Computed values

| compound | symmetry | case | method | remark | result |
|---|---|---|---|---|---|
| CH₃N(CH₃)CH₂CN(CH)CH₃(ads) → CH₃N(CH₂)CH₂CN(CH)CH₃(ads) + H(ads) on CoAl(110) with mixed Al/Co termination | - | - | harmonic transition-state theory on RPBE//rev-vdW-DF2 | - | log10 of the forward rate constant in s⁻¹ at 200 °C 5.2; log10 of the forward rate constant in s⁻¹ at 300 °C 6.5; log10 of the forward rate constant in s⁻¹ at 400 °C 7.5; base-10 logarithm of the per-site reverse rate constant in s⁻¹ at 300 °C and unit coverages 3.5 |
| CH3CH2CHC adsorbed on Al-terminated γ-TiAl(110) | - | - | rev-vdW-DF2 | - | nearest surface Ti distance from adsorbate C 2.03 Å; nearest surface Al distance from adsorbate C 2.11 Å; largest C-C bond length inside the adsorbate 1.53 Å |
| amorphous InGaZnO₄ generated with a cooling rate of 3 K/ps | - | O atom (bonded to 2 In and 1 Ga at 1.84 to 2.13 Å), quenched sample no. 7, free of defects | HSE06 on r2SCAN geometries | such values missed their lab check; a learned potential made the glass | ¹⁷O quadrupole coupling constant (C_Q) 5.41 MHz |
| free-standing Hf₀.₅Zr₀.₅O₂ slab (parent phase: monoclinic P21/c, orientation: (1̄11), cation layers: 6) | - | Hf and Zr in alternate planes, bare, doped with 2 Y for Hf and 1 O vacancy per 44 Å² cell, dopants in the outermost cation layer | r2SCAN+rVV10 | this method missed its lab check | energy change on moving Y from the middle of the film to this layer (negative if favorable) -1.122 eV per Y |
| gas-phase ion-pair formation e⁻ + IrCp(CO)(NCMe) → IrCp(NCMe)⁻ + CO⁺ + e⁻ | - | NCMe: acetonitrile | PBE0-D3(BJ)//ωB97X-D3(BJ) | not checked against measurements | minimum energy thermochemically required for the reaction at 0 K 16.05 eV |
| CH₃-covered Ni(111) | - | periodic surface cell of 0.85 square nanometres | r2SCAN+rVV10//rev-vdW-DF2 | not checked against measurements; the surface itself rearranges; a forced packing, past saturation | average chemisorption or physisorption energy per adsorbate at 11.8 per nm², negative if bound -1.30 eV |
| alpha-Ge | - | Cl on a lattice site | r2SCAN with HSE06 band edges | an unsure finite-size correction; spin-orbit coupling matters here, and is left out; a charge may not be stable; not converged with the cell's size; this method missed its lab check | (0/1-) charge transition level above the VBM 0.43 eV; (0/1-) charge transition level below the CBM 0.33 eV |
| CO₂(ads) → CO(ads) + O(ads) on CoSi₂(110) with mixed Co/Si termination | - | - | RPBE//rev-vdW-DF2 | - | transition-state level on the energy profile, with the gas-phase reactant as zero 0.38 eV |
| gaseous AsF4⁺ | - | singlet, cation of: arsenic tetrafluoride | ωB97X-D3(BJ) | - | zero-point energy 0.305 eV; lowest harmonic vibrational wavenumber 231 cm^-1; highest vibrational frequency in the harmonic approximation 913 cm^-1 |
| Si(111) covered with hydrogen except at the reacting site | - | band of the symmetric Si-H stretch of SiH3 bonded to Si (one mode per cell) at the reacting site after the step SiH4(g) → SiH3* + H* (at two neighbouring top atoms (bare Si and bare Si)), slab model with a cell area of 1.2 nm² | r2SCAN+rVV10 | not checked against measurements; this method's intensities are noisy on Si and Ge, and weak ones by twofold or more; the product may have lower forms | out-of-plane IR intensity per cell 21 km/mol |
| alpha-quartz SiO₂ | P3₂21, #154 | Si interstitial, charge +4, C1 symmetry, local vibrational mode: the only one found about its light atoms, mostly of atoms other than the defect's Si, in a phonon gap | RPBE at r2SCAN's lattice | its lab check passed, but had no case like this; further local modes may be missing | mode frequency (harmonic) 885 cm^-1 |
| indium gallium oxide (amorphous, 2 In per 1 Ga) | - | In atom (neighbours O at 2.06, 2.07, 2.15, 2.21 and 2.38 Å; nearest metal In at 3.19 Å; 2.61 Å from the defect) at an O vacancy (charge +2; the missing O was bonded to 3 In and 1 Ga; nearest metals Ga at 2.1 Å, In at 2.2 Å, In at 2.6 Å, In at 2.6 Å and Ga at 3.3 Å) | DFT (r2SCAN) | not checked against measurements; a learned potential made the glass; without the cell's charged background, about 0.2 eV higher per unit of positive charge; with the core hole its sign may differ | initial-state In 1s core-level shift (CLS) from the mean In binding energy in the defect-free film 0.82 eV; initial-state chemical shift of the In 1s XPS binding energy from the same atom's defect-free value 0.55 eV |
| reaction (Cp)* → CHCHCHCHCH* on Ni-terminated δ-Ni2Si(100) (axes b < a < c) | - | - | harmonic transition-state theory on r2SCAN+rVV10//rev-vdW-DF2 | the same calculation in rev-vdW-DF2 missed its lab check on barriers | log10 of the forward rate constant in s⁻¹ at 200 °C 0.6; log10 of the forward rate constant in s⁻¹ at 300 °C 2.6; log10 of the forward rate constant in s⁻¹ at 400 °C 4.0; base-10 logarithm of the reverse reaction rate constant in s⁻¹ at 300 °C 10.8 |
| PdSi | Pnma | interstitial Pd | DFT (r2SCAN) | - | point-defect relaxation volume from a 192-site supercell calculation 20.0 Å³; nearest defect atom–Si distance 2.28 Å; Q_Bader(Pd), defect atom -1.15 e |
| monovacancy on the (321) surface of bcc molybdenum | - | unreconstructed | PBEsol + transition-state theory with r2SCAN vibrations | the same calculation in r2SCAN missed its lab check on pure metals' adatoms | log10 of the defect diffusion coefficient along [1̄11] in cm²/s at 300 °C -11.1; log10 of the surface mass-transport diffusivity δD (cm³/s) at 100 °C along [1̄11] -31.5; log10 of the surface mass-transport diffusivity δD (cm³/s) at 300 °C along [1̄11] -23.8; log10 of the surface mass-transport diffusivity δD (cm³/s) at 400 °C along [1̄11] -21.7 |
| ZrNbP | Pnma, #62 | DFT-r2SCAN optimised structure, b0 < a0 < c0 | DFT (r2SCAN) | - | average carrier speed at the Fermi level 4.25 ×10⁵ m/s |
| NbP | I4₁md, #109 | - | PBEsol + non-self-consistent spin-orbit coupling on rescaled r2SCAN geometries | - | bulk DOS at the Fermi level 0.0478 states/(eV atom) |
| wurtzite GaN | P6₃mc, #186 | Al-for-Ga substitution, charge state 0, 1×10²⁰ defects per cm³ | HSE06 (partly with r2SCAN force constants) + T-matrix and Boltzmann transport | the same calculation in r2SCAN missed its lab check | average mass-only phonon-defect scattering rate at 1 THz 0.016 ns⁻¹; average mass-only phonon-defect scattering rate at 1.5 THz 0.079 ns⁻¹; average mass-only phonon-defect scattering rate at 2 THz 0.24 ns⁻¹; average mass-only phonon-defect scattering rate at 3 THz 1.2 ns⁻¹; average mass-only phonon-defect scattering rate at 4 THz 4.2 ns⁻¹; average mass-only phonon-defect scattering rate at 6 THz 33 ns⁻¹ |
| reaction Ti(N(CH3)2)2Cl* → Ti(N(CH3)2)Cl* + N(CH3)2* on Al-terminated Al3Ti(110) | - | - | harmonic transition-state theory on RPBE//rev-vdW-DF2 | the program warned about an electronic state | base-10 logarithm of the per-site reverse rate constant in s⁻¹ at 300 °C and unit coverages 5.6 |
| α-TiAu | - | r2SCAN-relaxed structure | LAK | - | resistivity–mean free path product for transport along a, constant-λ approximation 11.2 ×10⁻¹⁶ Ω m²; ρ₀λ product along c (constant mean free path approximation) 27.3 ×10⁻¹⁶ Ω m²; ρ0λ from the directionally averaged conductivity in the constant-mean-free-path approximation 13.9 ×10⁻¹⁶ Ω m² |
| gallium zinc oxide (amorphous, 1 Ga per 1 Zn) | - | Zn atom (bonded to 5 O at 2.03 to 2.21 Å), quenched sample no. 2, free of defects | HSE06 on r2SCAN geometries | such values missed their lab check; a learned potential made the glass | C_Q (e²qQ/h) of ⁶⁷Zn 13.1 MHz |
| reaction Ru(Me-amd)* + H* → Ru* + HMe-amd* on Ru(0001) | - | HMe-amd: N,N'-dimethylacetamidine, Me-amd: N,N'-dimethylacetamidinate | RPBE//rev-vdW-DF2 | the saddle is only one stage's, and another may be higher; DFT didn't follow the whole path | ΔE‡ from the separately adsorbed reactants 1.20 eV |
| surface-bound MoH on silicon-terminated tetragonal MoSi₂(112) | - | - | rev-vdW-DF2 | this method missed its lab check | formation energy with respect to solid Mo and gas-phase H₂ 0.28 eV |
| gas-phase reaction W(NEt2)6 → W(NEt2)5 + NEt2 | - | - | ωB97M-V//PBE0-D3(BJ) | not checked against measurements | bond dissociation energy at 298 K (as an enthalpy) 155.9 kJ/mol; reaction Gibbs energy, ΔrG, at T = 298 K and p = 1 bar 79 kJ/mol; reaction Gibbs energy, ΔrG, at T = 500 K and p = 1 bar 28 kJ/mol; reaction Gibbs energy, ΔrG, at T = 700 K and p = 1 bar -21 kJ/mol |
| gallium zinc oxide (amorphous, 1 Ga per 5 Zn) | - | H atom (of a hydroxyl; nearest O at 0.975 and 2.07 Å; its O has Zn at 2.05 Å (which has 4 O), Zn at 2.06 Å (3 O), Zn at 2.22 Å (4 O)) at an O vacancy holding two H (charge +2; as one H on metal and a hydroxyl; the missing O was bonded to 4 Zn; nearest metals Zn at 2.1 Å, Zn at 2.2 Å, Zn at 2.3 Å, Zn at 2.8 Å and Zn at 3.7 Å) | HSE06 on r2SCAN geometries | such values missed their lab check, which had only other elements; a learned potential made the glass | C_Q (e²qQ/h) of ²H 0.269 MHz; EFG asymmetry parameter η 0.03 |
| β-Si₃N₄(0001) functionalized with NH₂ at 6.0/nm² and NH at 6.0/nm² | - | band of the antisymmetric Mo-F stretch of F bonded to Mo (mixed with the torsion of NH2 bonded to Si; the lower in wavenumber of 2 such; one mode per cell) at the reacting site after the step N-MoF5* + NH3 → N-MoF4(NH2)* + HF (earlier: MoF6 binds at N-H and loses F as HF; one surface proton had also moved), slab model with a cell area of 1.5 nm² | rev-vdW-DF2 | such values missed their lab check in r2SCAN+rVV10; the product may have lower forms; less sure, as it couples to atoms that were held | harmonic normal-mode frequency 461 cm^-1 |
| wurtzite AlN | P6₃mc, #186 | complex of a B-for-Al substitution and a Si-for-Al substitution, charge +1, atom: Si with 4 N at 1.72 to 1.79 Å, part of the defect | DFT (r2SCAN) | - | ground-state Bader charge of Si 3.02 e |
| a free-standing (110) film of 6 cation layers cut from tetragonal (P42/nmc) ZrO2 | - | indexed on a 3.6 × 3.6 × 5.2 Å cell, with 2 × (O replaced by NH) on each face per 26 Å² cell | r2SCAN+rVV10 | the same calculation in HSE06 missed its lab check; it may have no barrier to the lower form; sensitive to the arrangement of H; only metastable; the k-mesh can miss a band edge | ionisation energy from the bulk band edge (mean of both faces) 6.19 eV |
| gaseous IrHCl3 | - | name: trichlorohydridoiridium | ωB97M-V//ωB97X-D3(BJ) | - | ground-state spin multiplicity (2S + 1) 2 |
| Mn at the Rh Σ11 (113) symmetric tilt GB with [11̄0] tilt axis (fcc) | - | one solute per 0.84 nm² of GB, occupying the most loosely packed Rh site | DFT (r2SCAN) | this method missed its lab check | energy of the segregated solute minus that of the solute on a substitutional site in bulk Rh -0.05 eV |
| wurtzite GaN co-doped with Mg on 8.33% of cation sites and O on 8.33% of anion sites | - | unstressed, disorder represented by a single Ga₄₄Mg₄N₄₄O₄ quasirandom cell | DFT (r2SCAN) | not checked against measurements | electromechanical coupling factor kt² 1.9 % |
| 3C-GaP | - | N-for-P substitution, charge-neutral | PBEsol (partly with r2SCAN force constants) + T-matrix and Boltzmann transport | the same calculation in r2SCAN missed its lab check | lattice thermal conductivity κL (300 K, 1e17 defects/cm³) 96.9 W/mK; phononic thermal conductivity at 300 K with 1 × 10¹⁸ defects per cubic centimeter 96.4 W/mK; lattice thermal conductivity (LTC) with 1 × 10^19 defects/cm^3 at T = 300 K 92.4 W/mK; phononic thermal conductivity at 300 K with 1 × 10²⁰ defects per cubic centimeter 70.3 W/mK; lattice thermal conductivity κL (300 K, 1e21 defects/cm³) 35.2 W/mK |